Computed values

| formula | symmetry | case | functional | remark | result |
|---|---|---|---|---|---|
| diffusion of the pair of substitutional Cl and a vacancy on Si sites in bulk fluorite NiSi2 | - | - | DFT-r2SCAN | not checked against measurements | diffusion barrier 1.80 eV |
| trigonal Ni$_{2}$Al$_{3}$ | P-3m1 | vacancy-mediated migration of Mg, starting from Mg_Ni + V_Ni, lowest-energy pair with Mg moved to the Al site | optB86b-vdW on r²SCAN geometries | not checked against measurements; an upper bound; activation energies built on it missed their lab check | E$_{m}$ in the (001) plane 2.23 eV; E$_{m}$ (3D), upper bound 2.97 eV; highest saddle-point energy for solute jumps, relative to the most stable solute–vacancy pair 1.45 eV |
| hexagonal V$_{2}$AlC | P6$_{3}$/mmc | vacancy-mediated migration of Sc, substitutional on the Al site, paired with V_Al | PBEsol on r²SCAN geometries | not checked against measurements; an upper bound; activation energies built on it missed their lab check | E$_{m}$ in the (001) plane 0.88 eV; highest saddle-point energy for solute jumps, relative to the most stable solute–vacancy pair 0.68 eV |
| tetragonal CuAl$_{2}$ | I4/mcm | vacancy-mediated migration of Ir, starting from Ir_Al + V_Al, lowest-energy pair with Ir moved to the Cu site | PBEsol on r²SCAN geometries | not checked against measurements; a lower, disordered structure isn't counted; activation energies built on it missed their lab check | barrier to long-range 3D migration 1.10 eV; highest saddle-point energy for solute jumps, relative to the most stable solute–vacancy pair 1.10 eV |
| tetragonal Ta$_{4}$N$_{3}$ | I4/mmm | interstitial Ag (Ag$_{\mathrm{i}}$) diffusion, ordered-vacancy NaCl-type structure | optB86b-vdW on r²SCAN geometries | not checked against measurements | E$_{m}$ in the (001) plane 4.20 eV; E$_{m}$ (3D), upper bound 4.84 eV; dissolution energy of Ag at the rate-limiting saddle point (reference: bulk silver) 10.63 eV |
| OsAl | Pm-3m | Si migration by the vacancy mechanism, on Al's site, paired with a vacancy of Al | optB86b-vdW on r²SCAN geometries | not checked against measurements; an upper bound; activation energies built on it missed their lab check | barrier to long-range 3D migration 3.45 eV; highest saddle-point energy for solute jumps, relative to the most stable solute–vacancy pair 3.00 eV |
| MoSi2 | I4/mmm | Co migration by the interstitial mechanism | RPBE on r²SCAN geometries | not checked against measurements | E$_{m}$ in the (001) plane 3.23 eV; E$_{m}$ (3D), upper bound 3.42 eV |
| diffusion of the pair of substitutional Cl and a vacancy on Si sites in bulk C11b WSi2 | - | - | RPBE | not checked against measurements | diffusion barrier 1.36 eV |
| diffusion of the pair of substitutional S and a vacancy on Rh sites along the Σ3 (112)[1-10] symmetric tilt grain boundary in CsCl-type RhAl | - | - | DFT-r2SCAN | not checked against measurements; a path might leave an antisite behind | migration energy barrier in the [11-1] direction 4.13 eV; lowest-direction migration energy relative to bulk 0.28 eV; migration barrier in the easiest direction minus the bulk's, plus the segregation energy -1.61 eV |
| diffusion of the Ge interstitial or interstitialcy along the Σ5 (001) twist grain boundary in diamond-cubic Si | - | charge state 0 | DFT-r2SCAN | not checked against measurements | migration energy barrier in the [310] direction 1.65 eV; migration energy barrier in the [-130] direction 1.70 eV; lowest-direction migration energy relative to bulk 1.19 eV; migration barrier in the easiest direction minus the bulk's, plus the segregation energy -0.55 eV |
| tetragonal NbAl$_{3}$ | I4/mmm | vacancy-mediated migration of vanadium, substitutional on the Al site, paired with V_Al | PBEsol on r²SCAN geometries | not checked against measurements; an upper bound; activation energies built on it missed their lab check | E$_{m}$ in the (001) plane 1.23 eV; E$_{m}$ (3D), upper bound 1.47 eV; highest saddle-point energy for solute jumps, relative to the most stable solute–vacancy pair 0.95 eV |
| c-BN | - | interstitial Zn (Zn$_{\mathrm{i}}$) diffusion, path: the lowest for long-range travel, charge 0 | DFT-r2SCAN | not checked against measurements | activation energy for migration 3.98 eV; ΔV$_{m}$ (> 0 if the migration barrier rises under compression) -1.8 Å³; biaxial strain sensitivity of the activation energy for migration, (001) plane, tension positive, signed minimum over orientations 1 meV/%; rate of change of the diffusion barrier with equibiaxial tensile strain in the (001) plane, highest value over orientations 124 meV/%; min. dE_m/dε over orientations (uniaxial stress ∥ [110], tensile ε > 0) -138 meV/%; largest (most positive) strain coefficient of the migration energy among orientations, under uniaxial tension along [110] 224 meV/% |
| hexagonal Pd$_{2}$Si | P-62m | vacancy-mediated migration of Fe, substitutional on the Pd site, paired with V_Pd | DFT-r2SCAN | not checked against measurements; a lower path may be missing; activation energies built on it missed their lab check | E$_{m}$ in the (001) plane 0.93 eV; E$_{m}$ (3D), upper bound 1.05 eV; highest saddle-point energy for solute jumps, relative to the most stable solute–vacancy pair 0.91 eV |
| IrSi | Pnma | Nb migration by the vacancy mechanism, on Ir's site, paired with a vacancy of Ir, axes b < a < c | PBEsol on r²SCAN geometries | not checked against measurements; an upper bound; activation energies built on it missed their lab check | diffusion barrier along [010] 3.02 eV; upper bound on E$_{m}$ for in-plane migration in (001) 3.43 eV; E$_{m}$ (3D), upper bound 3.69 eV; highest saddle-point energy for solute jumps, relative to the most stable solute–vacancy pair 2.99 eV |
| alpha-quartz GeO$_{2}$ | - | interstitial Pd (Pd$_{\mathrm{i}}$) diffusion, path: the lowest for long-range travel along one line, charge +2 | DFT-HSE06 | not checked against measurements | activation energy for migration 0.82 eV |
| tetragonal Ti$_{2}$N | P4$_{2}$/mnm | vacancy-mediated migration of Zr, substitutional on the Ti site, paired with V_Ti | DFT-r2SCAN | not checked against measurements; activation energies built on it missed their lab check | diffusion barrier along [001] 2.44 eV; E$_{m}$ (3D), upper bound 2.48 eV; highest saddle-point energy for solute jumps, relative to the most stable solute–vacancy pair 2.08 eV |
| tetragonal IrO$_{2}$ | P4$_{2}$/mnm | vacancy-mediated migration of Sb, substitutional on the Ir site, paired with V_Ir | optB86b-vdW on r²SCAN geometries | not checked against measurements; a structure wasn't relaxed in its final electronic state; activation energies built on it missed their lab check | barrier to long-range 3D migration 4.75 eV; highest saddle-point energy for solute jumps, relative to the most stable solute–vacancy pair 3.23 eV |
| orthorhombic Ni$_{2}$Si | Pnma | vacancy-mediated Ni self-diffusion, host-atom diffusion, axes chosen so that c > a > b | optB86b-vdW on r²SCAN geometries | not checked against measurements; activation energies built on it missed their lab check | E$_{m}$ in the (100) plane 1.06 eV; E$_{m}$ (3D), upper bound 1.32 eV |
| hexagonal MoP | P-6m2 | interstitial Ag (Ag$_{\mathrm{i}}$) diffusion | optB86b-vdW on r²SCAN geometries | not checked against measurements | E$_{m}$ in the (001) plane 0.93 eV; barrier to long-range 3D migration 1.65 eV; dissolution energy of Ag at the rate-limiting saddle point (reference: bulk silver) 8.18 eV |
| TiC | Fm-3m | Bi migration by the vacancy mechanism, on Ti's site, paired with a vacancy of Ti | RPBE on r²SCAN geometries | not checked against measurements; a lower path may be missing; activation energies built on it missed their lab check | barrier to long-range 3D migration 5.47 eV; highest saddle-point energy for solute jumps, relative to the most stable solute–vacancy pair 5.47 eV |
| trigonal Ta$_{2}$C | P-3m1 | interstitial Mg (Mg$_{\mathrm{i}}$) diffusion | optB86b-vdW on r²SCAN geometries | not checked against measurements | E$_{m}$ in the (001) plane 3.09 eV; E$_{m}$ (3D), upper bound 4.44 eV; dissolution energy of Mg at the rate-limiting saddle point (reference: bulk magnesium) 10.02 eV |
| MgO | - | interstitial Be (Be$_{\mathrm{i}}$) diffusion, path: the lowest for long-range travel, charge +2 | DFT-r2SCAN | not checked against measurements | activation energy for migration 2.28 eV; ΔV$_{m}$ (> 0 if the migration barrier rises under compression) 4.8 Å³; biaxial strain sensitivity of the activation energy for migration, (001) plane, tension positive, signed minimum over orientations -255 meV/%; rate of change of the diffusion barrier with equibiaxial tensile strain in the (001) plane, highest value over orientations 23 meV/%; min. dE_m/dε over orientations (uniaxial stress ∥ [110], tensile ε > 0) -195 meV/%; largest (most positive) strain coefficient of the migration energy among orientations, under uniaxial tension along [110] 11 meV/% |
| cubic Y2O3 | Ia-3 | Ru migration by the interstitial mechanism, path: the lowest for long-range travel, charge +2 | DFT-r2SCAN | a change of spin could lower the barrier; a doubtful electronic state; not checked against measurements | activation energy for migration 3.05 eV; ΔV$_{m}$ (> 0 if the migration barrier rises under compression) 2.7 Å³ |
| diffusion of the interstitial F along the coincidence interface of Al3Sc(111) with Ta-terminated WC-type TaN(0001) | - | near-coincidence 1:4 cell, rotated through 0°, TaN layer under -1.6% and -1.6% in-plane strain | RPBE | the same calculation in r2SCAN missed its lab check; an idealized interface | migration energy barrier in the [10-1] direction 0.48 eV; migration energy barrier in the [-12-1] direction 0.48 eV; lowest-direction migration energy relative to bulk -0.01 eV; migration barrier in the easiest direction minus the bulk's, plus the segregation energy -0.25 eV |